First-principles data

crystal & case & functional & remark & result \\
\hline
a-InGaZnO4 at a low density of 4.75 g/cm³ & O atom (neighbours Ga at 1.82 Å (which has 4 O), Zn at 1.95 Å (4 O), In at 2.02 Å (6 O), In at 2.61 Å (6 O); 3.82 Å from the defect) at an O vacancy (charge +2; the missing O was bonded to 1 In, 1 Ga and 1 Zn; nearest metals Zn at 2.3 Å, In at 3.3 Å, Ga at 3.3 Å and In at 3.6 Å) & LAK on r2SCAN geometries & such values missed their lab check; a learned potential made the glass; the sign means little, as η is near 1 & oxygen-17 quadrupolar coupling C_Q 3.65 MHz; quadrupolar asymmetry parameter ηQ 0.88 \\
a-InZnO (In:Zn = 1:1) & O atom (bonded to 1 In and 3 Zn; 2.95 Å from the defect) at interstitial H (charge -1; as a hydroxyl; nearest metals Zn at 2.4 Å, Zn at 2.4 Å, Zn at 2.5 Å, In at 2.7 Å and In at 3.0 Å) & LAK on r2SCAN geometries & such values missed their lab check; a learned potential made the glass; it may ionize in a larger cell; metals trap two of the electrons, and in HSE06 such forms are almost never as stable as charge +1 & oxygen-17 quadrupolar coupling C_Q 2.78 MHz \\
amorphous multicomponent oxide with In, Ga and Zn cations in a mole ratio of 4:2:3 & O atom (bonded to 2 In and 2 Zn at 2.05 to 2.10 Å), non-defective cell, melt-quench realization 3 & LAK on r2SCAN geometries & such values missed their lab check; a learned potential made the glass & oxygen-17 quadrupolar coupling C_Q 2.83 MHz \\
amorphous In-Ga-Zn oxide (In:Ga:Zn = 1:1:2) & O atom (bonded to 2 Ga and 2 Zn at 1.84 to 2.27 Å), defect-free, quenched sample 3 & HSE06 on r2SCAN geometries & such values missed their lab check; a learned potential made the glass & oxygen-17 quadrupolar coupling C_Q 5.79 MHz \\
amorphous multicomponent oxide with In, Ga and Zn cations in a mole ratio of 2:2:1 & O atom (bonded to 1 In and 2 Ga; 4.00 Å from the defect) at interstitial H (charge -1; as H on metal; nearest metals In at 2.0 Å, Ga at 2.1 Å, In at 2.2 Å, Ga at 2.6 Å and Ga at 3.0 Å) & HSE06 on r2SCAN geometries & such values missed their lab check; a learned potential made the glass; usually not the lowest form at this charge & oxygen-17 quadrupolar coupling C_Q -4.51 MHz \\
amorphous In-Ga-Zn oxide (In:Ga:Zn = 5:1:6) & O atom (bonded to 1 In and 3 Zn; 3.57 Å from the defect) at an O vacancy (charge 0; the missing O was bonded to 2 In and 2 Zn; nearest metals In at 1.4 Å, Zn at 2.2 Å, Zn at 2.6 Å, Zn at 2.6 Å and In at 2.7 Å) & DFT (r2SCAN) & such values missed their lab check; a learned potential made the glass & oxygen-17 quadrupolar coupling C_Q -2.51 MHz; quadrupolar asymmetry parameter ηQ 0.65 \\
a-InGaO (In:Ga = 1:1) & O atom (bonded to 2 In and 2 Ga; 2.48 Å from the defect) at an O vacancy (charge +2; the missing O was bonded to 1 In and 2 Ga; nearest metals Ga at 2.3 Å, Ga at 2.3 Å, Ga at 2.6 Å, Ga at 2.8 Å and In at 3.1 Å) & DFT (r2SCAN) & such values missed their lab check; a learned potential made the glass & oxygen-17 quadrupolar coupling C_Q 4.29 MHz; quadrupolar asymmetry parameter ηQ 0.46 \\
amorphous multicomponent oxide with In, Ga and Zn cations in a mole ratio of 1:2:1 & O atom (bonded to 1 In, 1 Ga and 1 Zn at 1.81 to 2.12 Å), non-defective cell, melt-quench realization 1 & LAK on r2SCAN geometries & such values missed their lab check; a learned potential made the glass & oxygen-17 quadrupolar coupling C_Q 4.87 MHz \\
amorphous In-Ga-Zn oxide (In:Ga:Zn = 3:1:2) & O atom (bonded to 1 In and 2 Ga; to 2 In and 2 Ga without the defect; 2.95 Å from the defect) at interstitial H (charge +1; as a hydroxyl; nearest metals In at 2.5 Å, Zn at 2.5 Å, Zn at 2.5 Å, Ga at 2.7 Å and Ga at 3.0 Å) & LAK on r2SCAN geometries & such values missed their lab check; a learned potential made the glass & oxygen-17 quadrupolar coupling C_Q 4.51 MHz \\
a-InGaO (In:Ga = 3:1) & O atom (bonded to 2 In and 1 Ga; to 2 In and 2 Ga without the defect; 2.46 Å from the defect) at an O vacancy holding one H (charge +1; as H on metal; the missing O was bonded to 3 In and 1 Ga; nearest metals Ga at 1.8 Å, In at 2.3 Å, In at 2.4 Å, In at 2.8 Å and In at 3.7 Å) & HSE06 on r2SCAN geometries & such values missed their lab check; a learned potential made the glass & oxygen-17 quadrupolar coupling C_Q 5.68 MHz \\